* HfTaNbTe6 [Cm]: PET-OMat-S (machine-learned potential) (remark: doubtful: it includes the strain energy of another functional's geometry) E_mix (ref. HfTa2Te6 and HfNb2Te6, both C2/m) -0.511 meV/atom